DFT results

Cd3BeSSe3 (space group P3m1) by DFT (PBEsol) => lowest ω_opt(Γ) (< 0 if imaginary) 25.19 cm-1
Y6PdIn2 (space group P-62m) by MACE-MPA-0 (machine-learned potential) => lowest ω_opt(Γ) (< 0 if imaginary) 44.99 cm-1
Hf3 N7 V4 (space group C2/m, monoclinic) by MACE-MPA-0 (machine-learned potential) => lowest ω_opt(Γ) (< 0 if imaginary) 72.27 cm-1
Ir1 Pd5 (space group C2/m, monoclinic) by PET-OMat-S (machine-learned potential) => lowest ω_opt(Γ) (< 0 if imaginary) 101.2 cm-1
Co3 Ge1 Si2 Ti3 (space group P-6, hexagonal) by MACE-MPA-0 (machine-learned potential) => lowest ω_opt(Γ) (< 0 if imaginary) 96.63 cm-1
N4 Ru1 Ti2 W1 (space group P-6m2, hexagonal) by SevenNet-l3i5 (machine-learned potential) => lowest ω_opt(Γ) (< 0 if imaginary) -347.5 cm-1
Pd6 Se1 (space group R-3m, rhombohedral) by GFN1-xTB (tight binding) => lowest ω_opt(Γ) (< 0 if imaginary) 53.49 cm-1
O6 Pb1 V2 (space group P-31m, trigonal) by MACE-MPA-0 (machine-learned potential) => lowest ω_opt(Γ) (< 0 if imaginary) -169.1 cm-1
La3 Sn2 Tl4 (space group C2/m, monoclinic) by PET-OMat-S (machine-learned potential) => lowest ω_opt(Γ) (< 0 if imaginary) 25.13 cm-1
Cd2SiTe4 (space group I-42m) by DFT (PBEsol) => lowest ω_opt(Γ) (< 0 if imaginary) 43.41 cm-1, average electronic part of the relative permittivity 8.825, orientationally averaged refractive index in the long-wavelength limit 2.971
ordered Ga0.2In0.8As0.2Sb0.8 (space group R3m, rhombohedral) by PET-OMAD-S (machine-learned potential) => lowest ω_opt(Γ) (< 0 if imaginary) 26.80 cm-1
beta-brass (CuZn) (space group Pm-3m), -0.75% biaxial strain in the (111) plane by PET-OMAD-S (machine-learned potential) => lowest ω_opt(Γ) (< 0 if imaginary) 202.4 cm-1
Cs1 H6 I1 (space group R-3m, rhombohedral) by PET-MAD-S 1.6 (machine-learned potential) => lowest ω_opt(Γ) (< 0 if imaginary) -117.6 cm-1
ordered Cd0.2Hg0.8Se0.2Te0.8 (space group Imm2, orthorhombic) by SevenNet-l3i5 (machine-learned potential) => lowest ω_opt(Γ) (< 0 if imaginary) 18.94 cm-1
Pu1 Sb1 (space group P4/mmm, tetragonal) by DFT (PBEsol) => lowest ω_opt(Γ) (< 0 if imaginary) 99.03 cm-1
C1 Lu6 N2 (space group C2/m, monoclinic) by MACE-MPA-0 (machine-learned potential) => lowest ω_opt(Γ) (< 0 if imaginary) 82.22 cm-1